Computed values

Compound & Case & Functional & Remark & Work function [eV] \\
\hline
SnNb2S6 & sheet & DFT (PBEsol) & - & 5.56 \\
Zr2Ti2Te3Se5 & sheet & DFT (PBEsol) & - & 5.10 \\
NbCrSe$_{4}$ & atomically thin sheet, both in-plane lattice constants changed by -1.2% & HSE06 hybrid DFT & doubtful: this k-mesh is coarse for a metal & 5.18 \\
TeMoO$_{6}$ & atomically thin sheet, both in-plane lattice constants changed by +4.5% & DFT (PBE) & doubtful & 8.34 \\
Cd$_{2}$Sn$_{2}$P$_{2}$IBr & atomically thin sheet, with the lattice vectors of Sn$_{2}$Ge$_{2}$P$_{2}$IBr & DFT (PBEsol) & doubtful & 4.76 \\
VSSe & atomically thin sheet & DFT (PBE) & - & 5.19 \\
Bi$_{2}$CuS$_{4}$ & atomically thin sheet, with the lattice vectors of MnBi$_{2}$S$_{4}$ & r2SCAN meta-GGA & - & 5.91 \\
CdSnSeTe & atomically thin sheet, with the lattice vectors of SnGeSeTe & WC & doubtful & 4.63 \\
HgSiCSe & atomically thin sheet & PBEsol+SOC & doubtful & 4.24 \\
Re2S3Se & sheet & HSE06 hybrid DFT & doubtful: this k-mesh is coarse for a metal & 4.44 \\
GeSb$_{2}$S$_{4}$ & atomically thin sheet, with the lattice vectors of GeSb$_{2}$Se$_{4}$ & PW91 & doubtful & 5.31 \\
niobium diselenide (NbSe$_{2}$) & atomically thin sheet & DFT (PBEsol) & - & 4.91 \\
TiSe2 & sheet & PW91 & - & 5.41 \\
MnOBr & atomically thin sheet & r²SCAN+rVV10 & - & 6.20 \\
hafnium silicon telluride (HfSiTe) & atomically thin sheet & WC & - & 4.67 \\
NbVSe$_{4}$ & atomically thin sheet, with the lattice vectors of VNbS$_{4}$ & DFT (PBEsol) & - & 5.38 \\
ZrTe2 & sheet, +3% biaxial strain in its plane & DFT-LDA & - & 5.17 \\
NbTaS$_{2}$Se$_{2}$ & atomically thin sheet & r2SCAN meta-GGA & - & 5.85 \\
manganese phosphorus triselenide (MnPSe$_{3}$) & atomically thin sheet & DFT (PBEsol) & not the ground state & 4.72 \\
CaSnSe2Te & sheet & WC & doubtful & 5.20 \\
gallium(III) telluride (Ga$_{2}$Te$_{3}$) & atomically thin sheet & PBE+D4 & - & 5.14 \\
TaSnS4 & sheet & DFT (PBEsol) & - & 5.50 \\
CuGeO$_{2}$ & atomically thin sheet, with the lattice vectors of CuSnO$_{2}$ & DFT (PBEsol) & doubtful & 5.19 \\
HfZrSe2Te2 & sheet, +2% uniaxial strain along a shortest lattice vector & r2SCAN meta-GGA & - & 5.04 \\